According to a mean-field microkinetic model on optB88-vdW//rev-vdW-DF2 (worse than guessing on published processes), thermal ALD of PtSi on Si-terminated PtSi(011) (b < a < c setting) using sequential Pt(CH2CHCH2)2, SiCl4 and H2 pulses (doses: 10 Pa for 2 s then 100 Pa for 10 s then 100 Pa for 10 s, with 5 s purges) (remark: this model missed its lab check; growth from the precursor alone may be false; the model has no sink for the precursor's carbon, so any that stays limits growth; saturation is unsure, as dense layers rebuild the surface; self-limited growth, off the film's composition) has a net Pt GPC at 400 °C of 3.5 atoms/nm² and a net Si GPC at 400 °C of 0.034 atoms/nm².